Task: estimate the DFT (r2SCAN) result for GeSi8C [R3m] (using the SnSi8C cell parameters).
Answer: bulk modulus 80 GPa

Q: What does PET-OMat-S+D3(BJ) (machine-learned potential) give for Kr [Fm-3m]?
A: The volume is 51.9 Å³/atom.

Q: What does PET-OMat-S (machine-learned potential) give for TaWV2C4 [C2/m]?
A: The energy of formation is -0.34 eV/atom.

Task: estimate the BEEF-vdW result for Ge6Se5Te [C2/m].
Answer: theoretical band gap 0.18 eV